Calculations on the point defect Cl$_{O}$ (site 3 of 3) in tetragonal KLaTi$_{2}$O$_{6}$ (P4/mmm) (sublattice concentration 1/24) with SevenNet-l3i5 (machine-learned potential) yield a substitution energy of 2.85 eV. With PBEsol, we obtain for Cd substituting for Al in WAl12 (Im-3) (1 in 24) a substitution energy of 0.71 eV. With rMS-RPBEl, we obtain for the point defect In$_{Cd}$ in cubic Rb$_{2}$CaCdF$_{6}$ (Fm$\bar{3}$m) (sublattice concentration 1/4) (remark: doubtful: it includes the strain energy of another functional's geometry) a substitution energy of 0.83 eV. With BEEF-vdW, we obtain for the point defect Ga$_{In}$ in cubic Sr$_{3}$InO (Pm$\bar{3}$m) (sublattice concentration 1/8) (remark: doubtful: it includes the strain energy of another functional's geometry) a substitution energy of 0.28 eV. Calculations on the point defect Ga$_{Al}$ (2-fold site) in tetragonal RhAl$_{3}$ (P4$_{2}$/mnm) (sublattice concentration 1/24) with r2SCAN yield a substitution energy of 0.16 eV. With PET-OMat-S (machine-learned potential), we obtain for Ru substituting for Co (13-fold site) in Ti5Co4Pd (P4/mmm) (1 in 16) a substitution energy of -0.62 eV. Calculations on the point defect C$_{N}$ (next to 4 Hf and 2 Zr) in tetragonal Hf$_{2}$ZrTiN$_{4}$ (P4/mmm) (sublattice concentration 1/16) with HSE06 yield a substitution energy of 1.29 eV. Calculations on Pb substituting for In (site 2 of 4) in In4NAs3 (P21) (1 in 16) with PBEsol yield a substitution energy of 0.39 eV. Calculations on Ag substituting for Mg in Sr4Mg3 (Cmmm) (1 in 12) with PET-OMat-S (machine-learned potential) yield a substitution energy of -0.04 eV. With LDA, we obtain for the point defect Mn$_{Si}$ in chalcopyrite cadmium silicon phosphide (sublattice concentration 1/10) (remark: doubtful: it includes the strain energy of another functional's geometry) a substitution energy of 1.52 eV. With vdW-DF-C09, we obtain for P substituting for Se in Al2GeSe (I-42d) (1 in 10) (remark: doubtful: it includes the strain energy of another functional's geometry) a substitution energy of 1.10 eV. Calculations on the point defect Bi$_{Sn}$ in tetragonal MgGa$_{2}$SnN$_{4}$ (I$\bar{4}$2m) (sublattice concentration 1/4) with PET-OMat-S (machine-learned potential) yield a substitution energy of 2.47 eV.